optB86b-vdW predicts that single-layer SnS2 stacked on single-layer GaS in the parallel AbbA BcA arrangement (anion positions in capital letters, lowest plane first, strained to remove the lattice mismatch) (remark: not checked against measurements) has a valence band edge E_v relative to the vacuum above the top surface of -6.319 eV and a conduction-band minimum (CBM) measured from the upper-surface vacuum level of -5.334 eV. rev-vdW-DF2 predicts that a 5-layer stack of MoS2 in AbA BaB CbC BaB AbA stacking (stacking written from the bottom layer up, anion sites capitalized) (remark: not checked against measurements) has a valence band edge E_v relative to the vacuum above the top surface of -5.554 eV and a conduction-band minimum (CBM) measured from the upper-surface vacuum level of -4.608 eV. r²SCAN+rVV10 gives a 5-layer stack of BN in Ab Ca Ac Ba Ab stacking (stacking written from the bottom layer up, anion sites capitalized) (remark: not checked against measurements) a valence-band maximum (VBM) energy referenced to the upper vacuum level, at a fraction 0.95 of the path from Γ to K of -6.095 eV, a proportion of the valence-band-edge state localised in layer 1 from the bottom of 0.00 %, a proportion of the valence-band-edge state localised in layer 2 from the bottom of 0.00 %, a proportion of the valence-band-edge state localised in layer 3 from the bottom of 1 %, a proportion of the valence-band-edge state localised in layer 4 from the bottom of 38 % and a proportion of the valence-band-edge state localised in layer 5 from the bottom of 62 %. rev-vdW-DF2 with spin-orbit coupling predicts that bilayer SnS2 stacked AbC AcB with one layer rotated in plane by 180° (compressed along the stacking direction at 4 GPa, stacking written bottom first, anions in caps) (remark: not checked against measurements) has a valence-band maximum (VBM) energy referenced to the upper vacuum level, at a fraction 0.41 of the path from Γ to K of -6.660 eV, a proportion of the valence-band-edge state localised in layer 1 from the bottom of 51 %, a proportion of the valence-band-edge state localised in layer 2 from the bottom of 49 %, a M-point conduction-band minimum (CBM) measured from the upper-surface vacuum level of -5.496 eV, a layer 1 character of the conduction-band minimum (bottom layer = 1) of 27 % and a layer 2 character of the conduction-band minimum (bottom layer = 1) of 73 %. r²SCAN+rVV10 gives a 7-layer stack of H-MoTe2 in AbA BcB CaC AbA BcB CaC AbA stacking (sites lettered from the bottom, anions in capitals) (remark: not checked against measurements) a VBM at Γ relative to the vacuum level above of -5.062 eV, a proportion of the valence-band-edge state localised in layer 1 from the bottom of 0.00 %, a proportion of the valence-band-edge state localised in layer 2 from the bottom of 0.00 %, a proportion of the valence-band-edge state localised in layer 3 from the bottom of 0.00 %, a proportion of the valence-band-edge state localised in layer 4 from the bottom of 3 % and a proportion of the valence-band-edge state localised in layer 5 from the bottom of 22 %. r²SCAN+rVV10 gives an antiparallel bilayer of MoSi2N4 in AbBcBbA BaAcAaB stacking (stacking written from the bottom layer up, anion sites capitalized) (remark: not checked against measurements) a VBM at Γ relative to the vacuum level above of -5.418 eV, a proportion of the valence-band-edge state localised in layer 1 from the bottom of 50 %, a proportion of the valence-band-edge state localised in layer 2 from the bottom of 50 %, a conduction band edge at K with respect to the vacuum level above the slab of -3.560 eV, a layer 1 character of the conduction-band minimum (bottom layer = 1) of 50 % and a layer 2 character of the conduction-band minimum (bottom layer = 1) of 50 %. HSE06 on r²SCAN+rVV10 geometries predicts that an antiparallel bilayer of SnSe2 in AbC AcB stacking (under a vertical pressure of 1 GPa, sites lettered from the bottom, anions in capitals) (remark: not checked against measurements) has a valence-band maximum (VBM) aligned to the vacuum above the slab (at a fraction 0.29 of the Γ→M line) of -6.474 eV, a proportion of the valence-band-edge state localised in layer 1 from the bottom of 57 %, a proportion of the valence-band-edge state localised in layer 2 from the bottom of 43 %, a M-point conduction-band minimum (CBM) measured from the upper-surface vacuum level of -5.162 eV, a layer 1 character of the conduction-band minimum (bottom layer = 1) of 36 % and a layer 2 character of the conduction-band minimum (bottom layer = 1) of 64 %. rev-vdW-DF2 with spin-orbit coupling predicts that a vdW heterojunction of 1L SnSe2 on 1L HfSe2 with antiparallel AbC-BaC stacking order (anion positions in capital letters, lowest plane first, strained to remove the lattice mismatch) (remark: not checked against measurements) has a VBM at Γ relative to the vacuum level above of -5.682 eV, a proportion of the valence-band-edge state localised in layer 1 from the bottom of 97 %, a proportion of the valence-band-edge state localised in layer 2 from the bottom of 3 %, a M-point conduction-band minimum (CBM) measured from the upper-surface vacuum level of -5.401 eV, a layer 1 character of the conduction-band minimum (bottom layer = 1) of 32 % and a layer 2 character of the conduction-band minimum (bottom layer = 1) of 68 %. r²SCAN+rVV10 predicts that an SnS-type monolayer of GeSe (at -2% strain along the zigzag axis with the other axis held, relaxed from a polar start) (remark: not checked against measurements) has a valence band maximum relative to the vacuum above (at 0.80 of the way from Γ to X) of -4.849 eV and a CBM at 0.77 of Γ→Y vs. vacuum (top surface) of -3.449 eV. HSE06 on r²SCAN+rVV10 geometries predicts that the AbbA BccB CaaC polytype of 3-layer InSe (stacking written from the bottom layer up, anion sites capitalized) (remark: not checked against measurements) has a valence-band maximum (VBM) aligned to the vacuum above the slab (at a fraction 0.13 of the Γ→M line) of -6.006 eV, a proportion of the valence-band-edge state localised in layer 1 from the bottom of 26 %, a proportion of the valence-band-edge state localised in layer 2 from the bottom of 49 %, a proportion of the valence-band-edge state localised in layer 3 from the bottom of 25 %, an energy of the conduction band bottom at the zone centre with the top-side vacuum level set to zero of -4.373 eV and a layer 1 character of the conduction-band minimum (bottom layer = 1) of 28 %. rev-vdW-DF2 gives monolayer H-WSTe (Te-W-S from bottom to top) on monolayer WSe2 with AbA CaC stacking (anion positions in capital letters, lowest plane first, strained to remove the lattice mismatch) (remark: not checked against measurements) a valence band edge E_v relative to the vacuum above the top surface of -6.000 eV and a conduction-band minimum (CBM) measured from the upper-surface vacuum level of -5.080 eV. HSE06 on r²SCAN+rVV10 geometries predicts that monolayer H-MoSTe (Te–Mo–S, Te side down) stacked on monolayer MoSe2 in the AbA CbC configuration (anion positions in capital letters, lowest plane first, strained to remove the lattice mismatch) (remark: not checked against measurements) has a VBM at Γ relative to the vacuum level above of -6.377 eV, a proportion of the valence-band-edge state localised in layer 1 from the bottom of 1 %, a proportion of the valence-band-edge state localised in layer 2 from the bottom of 99 %, a conduction band edge at K with respect to the vacuum level above the slab of -5.406 eV, a layer 1 character of the conduction-band minimum (bottom layer = 1) of 100 % and a layer 2 character of the conduction-band minimum (bottom layer = 1) of 0.00 %. optB86b-vdW predicts that bilayer ZrSe2 stacked AbC AcB with one layer rotated in plane by 180° (compressed along the stacking direction at 4 GPa, stacking written bottom first, anions in caps) (remark: not checked against measurements) has a valence band edge E_v relative to the vacuum above the top surface of -5.617 eV and a conduction-band minimum (CBM) measured from the upper-surface vacuum level of -5.267 eV. rev-vdW-DF2 gives a 5-layer stack of WSe2 in AbA BcB CaC AbA CaC stacking (stacking written from the bottom layer up, anion sites capitalized) (remark: not checked against measurements) a valence band edge E_v relative to the vacuum above the top surface of -5.076 eV and a conduction-band minimum (CBM) measured from the upper-surface vacuum level of -4.043 eV. rev-vdW-DF2 predicts that an R-type WS2/MoS2 heterobilayer (WS2 on top) with AbA CaC stacking (anion positions in capital letters, lowest plane first, strained to remove the lattice mismatch) (remark: not checked against measurements) has a valence band edge E_v relative to the vacuum above the top surface of -5.580 eV and a conduction-band minimum (CBM) measured from the upper-surface vacuum level of -4.333 eV. HSE06 on r²SCAN+rVV10 geometries predicts that a monolayer of SnSe2 atop a polar Ga2Se3 monolayer isostructural with α-In2Se3 (1×1/1×1 interface, polar sheet strained to commensurability, its P toward SnSe2, contact on its CN = 4 side) (remark: not checked against measurements) has a valence-band maximum (VBM) aligned to the vacuum above the slab (at a fraction 0.33 of the Γ→M line) of -5.460 eV, a proportion of the valence-band-edge state localised in layer 1 from the bottom of 100 %, a proportion of the valence-band-edge state localised in layer 2 from the bottom of 0.00 %, a M-point conduction-band minimum (CBM) measured from the upper-surface vacuum level of -5.056 eV, a layer 1 character of the conduction-band minimum (bottom layer = 1) of 3 % and a layer 2 character of the conduction-band minimum (bottom layer = 1) of 97 %.